First-principles data

At the r²SCAN level, K2FeSe2 (space group Ibam) shows a net magnetization of 0.8 Bohr magnetons per atom.
At the r2SCAN+D3(BJ) level, C₁₂H₈AgN₅Te₃ (space group C2) shows a calculated band gap of 0.5 eV.
According to PBEsol, ordered Ga₀.₂₅Al₀.₇₅As (space group R3m) ((0001)-plane biaxial strain: -1%) has an a of 3.975 Å, a lattice parameter c of 39.53 Å, a ρ_calc of 4.148 g cm⁻³, an avg. NN distance r_NN of 2.443 Å, a minimum distance from Ga to its nearest neighbors of 2.442 Å and a longest center-to-vertex distance in the Ga coordination polyhedron of 2.450 Å.
According to vdW-DF2, Cs₂NbO₃F (space group I4mm) has a ΔE_f of -2.9 eV per atom.